1. the gas-phase reaction [GaMe2Br]2 → 2 GaMe2Br: ωB97M-V//PBE0-D3(BJ) 298 K dissociation enthalpy 100.0 kJ/mol, reaction free energy at 298 K and 1 bar 45 kJ/mol, reaction free energy at 500 K and 1 bar 6 kJ/mol, reaction free energy at 700 K and 1 bar -31 kJ/mol
2. gas-phase reaction Ta2F10 → 2 TaF5: ωB97M-V//PBE0-D3(BJ) (remark: not checked against measurements) Δ_dissH(298 K) 109.3 kJ/mol
3. gas-phase reaction [LuF3]2 → 2 LuF3: ωB97M-V//PBE0-D3(BJ) (remark: not checked against measurements) 298 K dissociation enthalpy 270.7 kJ/mol, reaction free energy at 298 K and 1 bar 216 kJ/mol, reaction free energy at 500 K and 1 bar 178 kJ/mol, reaction free energy at 700 K and 1 bar 140 kJ/mol
4. gas-phase reaction [InMe2Et]2 → 2 InMe2Et: ωB97M-V//PBE0-D3(BJ) 298 K dissociation enthalpy 43.1 kJ/mol, reaction free energy at 298 K and 1 bar -26 kJ/mol, reaction free energy at 500 K and 1 bar -73 kJ/mol, reaction free energy at 700 K and 1 bar -119 kJ/mol
5. gas-phase reaction [BMe2(vinyl)]2 → 2 BMe2(vinyl): CCSD(T)//PBE0-D3(BJ) (remark: not checked against measurements; the dimer is a loose pair) 298 K dissociation enthalpy 14.4 kJ/mol
6. gas-phase reaction [Pb(NMe2)2]2 → 2 Pb(NMe2)2: CCSD(T)//PBE0-D3(BJ) (remark: not checked against measurements) 298 K dissociation enthalpy 154.1 kJ/mol
7. gas-phase reaction [Mg(NCO)2]2 → 2 Mg(NCO)2: CCSD(T)//PBE0-D3(BJ) (remark: not checked against measurements) 298 K dissociation enthalpy 211.3 kJ/mol
8. the gas-phase reaction [Al(iPr)3]2 → 2 Al(iPr)3: ωB97M-V//PBE0-D3(BJ) 298 K dissociation enthalpy 94.5 kJ/mol, reaction free energy at 298 K and 1 bar 13 kJ/mol, reaction free energy at 500 K and 1 bar -38 kJ/mol, reaction free energy at 700 K and 1 bar -86 kJ/mol
9. gas-phase reaction [GaCl2(OMe)]2 → 2 GaCl2(OMe): ωB97M-V//PBE0-D3(BJ) (remark: not checked against measurements) 298 K dissociation enthalpy 223.4 kJ/mol, reaction free energy at 298 K and 1 bar 162 kJ/mol, reaction free energy at 500 K and 1 bar 118 kJ/mol, reaction free energy at 700 K and 1 bar 74 kJ/mol
10. gas-phase reaction [GaH2(SH)]2 → 2 GaH2(SH): ωB97M(2)//PBE0-D3(BJ) (remark: not checked against measurements) 298 K dissociation enthalpy 122.6 kJ/mol
11. gas-phase reaction [InCl2(NEt2)]2 → 2 InCl2(NEt2): ωB97M(2)//PBE0-D3(BJ) (remark: not checked against measurements) 298 K dissociation enthalpy 263.1 kJ/mol
12. gas-phase reaction Hf2Cl8 → 2 HfCl4: r2SCAN+rVV10//PBE0-D3(BJ) (remark: not checked against measurements) Δ_dissH(298 K) 33.9 kJ/mol
13. gas-phase reaction [Ti(SH)4]2 → 2 Ti(SH)4: r2SCAN-D4//PBE0-D3(BJ) (remark: not checked against measurements) 298 K dissociation enthalpy 73.1 kJ/mol
14. gas-phase reaction [ZrH4]2 → 2 ZrH4: ωB97M(2)//PBE0-D3(BJ) (remark: not checked against measurements) 298 K dissociation enthalpy 183.8 kJ/mol
15. gas-phase reaction [Pb(OMe)2]2 → 2 Pb(OMe)2: r2SCAN-D4//PBE0-D3(BJ) (remark: not checked against measurements) 298 K dissociation enthalpy 168.8 kJ/mol
16. the gas-phase reaction [BCl2(OH)]2 → 2 BCl2(OH): CCSD(T)//PBE0-D3(BJ) (remark: not checked against measurements; the dimer is a loose pair) 298 K dissociation enthalpy 22.4 kJ/mol
17. the gas-phase reaction [Hf(SiH3)4]2 → 2 Hf(SiH3)4: ωB97M(2)//PBE0-D3(BJ) (remark: not checked against measurements) 298 K dissociation enthalpy 532.8 kJ/mol
18. gas-phase reaction [La(OH)3]2 → 2 La(OH)3: r2SCAN-D4//PBE0-D3(BJ) (remark: not checked against measurements) 298 K dissociation enthalpy 205.7 kJ/mol
19. the gas-phase reaction [AlMe2(OtBu)]2 → 2 AlMe2(OtBu): r2SCAN-D4//PBE0-D3(BJ) (remark: not checked against measurements) 298 K dissociation enthalpy 262.3 kJ/mol
20. gas-phase reaction [TaH5]2 → 2 TaH5: r2SCAN-D4//PBE0-D3(BJ) (remark: not checked against measurements) 298 K dissociation enthalpy 298.1 kJ/mol
21. gas-phase reaction [ZnClI]2 → 2 ZnClI: CCSD(T)//PBE0-D3(BJ) (remark: not checked against measurements) 298 K dissociation enthalpy 93.8 kJ/mol
22. gas-phase reaction W2O2F8 → 2 WOF4: rev-vdW-DF2//PBE0-D3(BJ) (remark: not checked against measurements) Δ_dissH(298 K) 39.9 kJ/mol
23. gas-phase reaction [Zr(NCO)4]2 → 2 Zr(NCO)4: ωB97M(2)//PBE0-D3(BJ) (remark: not checked against measurements) 298 K dissociation enthalpy 113.0 kJ/mol
24. gas-phase reaction [CuI]2 → 2 CuI: CCSD(T)//PBE0-D3(BJ) (remark: not checked against measurements) 298 K dissociation enthalpy 244.3 kJ/mol
25. the gas-phase reaction [Hf(vinyl)4]2 → 2 Hf(vinyl)4: ωB97M-V//PBE0-D3(BJ) (remark: not checked against measurements) 298 K dissociation enthalpy 64.0 kJ/mol, reaction free energy at 298 K and 1 bar -4 kJ/mol, reaction free energy at 500 K and 1 bar -48 kJ/mol, reaction free energy at 700 K and 1 bar -89 kJ/mol
26. the gas-phase reaction [GaMe2(SMe)]2 → 2 GaMe2(SMe): ωB97M-V//PBE0-D3(BJ) (remark: not checked against measurements) 298 K dissociation enthalpy 137.3 kJ/mol, reaction free energy at 298 K and 1 bar 75 kJ/mol, reaction free energy at 500 K and 1 bar 34 kJ/mol, reaction free energy at 700 K and 1 bar -6 kJ/mol
27. the gas-phase reaction [Ti(OEt)4]2 → 2 Ti(OEt)4: r2SCAN-D4//PBE0-D3(BJ) (remark: not checked against measurements) 298 K dissociation enthalpy 108.8 kJ/mol
28. gas-phase reaction [AlMe2(NEtMe)]2 → 2 AlMe2(NEtMe): r2SCAN-D4//PBE0-D3(BJ) (remark: not checked against measurements) 298 K dissociation enthalpy 229.1 kJ/mol
29. gas-phase reaction [Ca(OH)2]2 → 2 Ca(OH)2: CCSD(T)//PBE0-D3(BJ) (remark: not checked against measurements) 298 K dissociation enthalpy 265.9 kJ/mol
30. the gas-phase reaction [In(tBu)3]2 → 2 In(tBu)3: ωB97M(2)//PBE0-D3(BJ) (remark: the dimer is a loose pair) 298 K dissociation enthalpy 39.6 kJ/mol
31. the gas-phase reaction [ZnCl(OAc)]2 → 2 ZnCl(OAc): PBE0-D3(BJ) (remark: not checked against measurements) 298 K dissociation enthalpy 112.4 kJ/mol, reaction entropy change at 298 K, 1 bar 183 J/(mol K)
32. gas-phase reaction [Zn(OtBu)2]2 → 2 Zn(OtBu)2: ωB97M(2)//PBE0-D3(BJ) (remark: not checked against measurements) 298 K dissociation enthalpy 177.3 kJ/mol